Al5Ti2Sc (I4/mmm) by DFT-r2SCAN => V/N 17 Å^3/atom
BiNb5 (Cmmm) by DFT-r2SCAN => V/N 19 Å^3/atom
Na6GeI8 (Fm-3m) by r2SCAN+rVV10 => V/N 34 Å^3/atom
Zr3Cu (Imm2) by DFT-r2SCAN => V/N 20 Å^3/atom
Nowotny phase Nb5Si3N by DFT-r2SCAN => V/N 15 Å^3/atom
C12H11N3O (P21) by r2SCAN+rVV10 => V/N 9 Å^3/atom
Cu2La2Ge (C2/m) by DFT-r2SCAN => V/N 24 Å^3/atom
Cu3NaF6 (Cmmm) by DFT-r2SCAN => V/N 12 Å^3/atom
AlIr5Zr2B2 (P4/mbm) by DFT-r2SCAN => V/N 14 Å^3/atom
In3Pd4La (R-3m) by DFT-r2SCAN => V/N 20 Å^3/atom
PdHg2Cs3F9 (P-3m1) by DFT-r2SCAN => V/N 18 Å^3/atom
Hf2TiIn3 (Cmmm) by DFT-r2SCAN => V/N 21 Å^3/atom